First-principles data

Task: estimate the GAM result for intermetallic HoCd$_{2}$ (P6/mmm).
Answer: density of states within about 0.2 eV of the Fermi level 4.199 states/eV per atom, mean Fermi velocity 0.859 10⁵ m/s, spin polarisation near the Fermi level -84.81 % and largest spin moment on one atom 3.326 μB

Task: estimate the r2SCAN+rVV10 result for Cu substituting for Ni in Y3Pt2Ni (P4/mmm) (11.1% Cu) (remark: doubtful: the k-mesh, or the interpolation on it, may be too coarse).
Answer: density of states within about 0.4 eV of the Fermi level 0.533 states/eV per atom

Q: What does HSE12s give for Ta substituting for Mo (site 2 of 2) in Mo$_{3}$VS$_{6}$Se$_{2}$ (P$\bar{6}$m2) (1-in-9 replacement) (remark: doubtful: the moment doesn't fit the electron count, so bands are partly filled on this k-mesh)?
A: The computed widest gap near the Fermi level is 0.265 eV, the computed gap between filled and empty levels is 0.000 eV, the net spin moment of the cell is 3.111 μB and the largest spin moment on one atom is 1.363 μB.

Task: estimate the r²SCAN result for the (11$\bar{2}$0) face of magnesium scandium sulfide MgScS$_{2}$ (R$\bar{3}$m) (7.2 Å thin film).
Answer: surface energy 1.10 J/m2

Q: What does HSE06 give for neutral In on the Al site (next to 3 P and 1 Sb) in InAlPSb (R3m) (32-atom supercell, elemental reference states)?
A: The formation energy is 0.14 eV.

Q: What does HSE06 give for the indium aluminum arsenide In$_{5}$AlAs$_{6}$ (P31m)?
A: The computed widest gap near the Fermi level is 0.767 eV and the computed gap between filled and empty levels is 0.767 eV.

Q: What does PBEsol give for the scandium nickel phosphide ScNi$_{6}$P$_{4}$ (P$\bar{6}$m2)?
A: The density of states within about 0.4 eV of the Fermi level is 0.523 states/eV per atom.

Q: What does r²SCAN give for intermetallic IrPt$_{4}$Pd$_{3}$ (100) (I4/mmm) (7.8 Å thin film) (remark: doubtful: the cells may differ in a second way, such as a distortion that only some of them made, so their differences needn't come from the stated change)?
A: The surface energy is 2.07 J/m2.

Task: estimate the r2SCAN+D3(BJ) result for Sn substituting for Ga in gallium vanadium oxide GaVO$_{4}$ (Cmcm) (1-in-6 replacement).
Answer: computed widest gap near the Fermi level 3.189 eV and computed gap between filled and empty levels 0.113 eV

Task: estimate the HSE12s result for Sr$_{4}$Ru$_{2}$CoNiSi$_{4}$ (I$\bar{4}$2m).
Answer: volume 24.0 Å³/atom

Q: What does PBEsol give for a (100)-oriented film of zirconium germanide Zr$_{2}$Ge (thickness of about 10 Å, with substitution of the outermost Zr by Hf)?
A: The mean distance to the nearest neighbour is 2.784 Å, the height between the outermost atoms is 8.191 Å and the distance from a replaced site to the nearest atom of the rest of the film is 2.863 Å.

Task: estimate the MS-PBEl result for GaAlS$_{2}$Se (010) (Cm) (11.2 Å thin film).
Answer: computed smallest direct gap 2.310 eV

Task: estimate the PBEsol result for Ni substituting for Co (14-fold site) in Hf5ZrCo4 (P4/mmm) (1 in 16).
Answer: lattice constant a 3.140 Å, lattice constant c 16.62 Å, mean distance from the doped site to its 14 nearest neighbours 2.886 Å and change in volume per atom 0.074 %

Task: estimate the PBEsol+D3 result for CdSiPAs (010) (Cc) (4.1 Å thin film).
Answer: ionization potential 5.59 eV

Task: estimate the rVV10 result for a two-dimensional (2D) nanosheet of Nb$_{2}$CSe$_{2}$ (R$\bar{3}$m) (thickness of 2 layers).
Answer: cleavage energy 0.52 J/m2

Task: estimate the r²SCAN result for intermetallic Co$_{5}$Pt$_{6}$Ni (001) (Immm) (11.3 Å thin film).
Answer: magnetic moment 1.14 μB/atom